Computed values

compound	space group	case	theory	remark	result
cubic Pt	Fm-3m	diffusion of interstitial S, highest saddle point along the three-dimensional migration path, S with 5 Pt in its first coordination shell	r2SCAN	run without spin, though r2SCAN would give the crystal moments	lower S vibrational frequency ħω normal to the jump path in a rigid host lattice 57 meV; ħω of S (stiffer of two modes perpendicular to the path, fixed host) 66 meV
Ni2Al3	P-3m1	S trapped at a vacancy of Ni, S next to 7 Al	r2SCAN	-	lowest of the three local vibrational mode energies of S (host atoms fixed) 25 meV; S vibrational energy ħω (middle of three modes, frozen host lattice) 25 meV; energy of the highest of the three local vibrational modes of S in a frozen host lattice 44 meV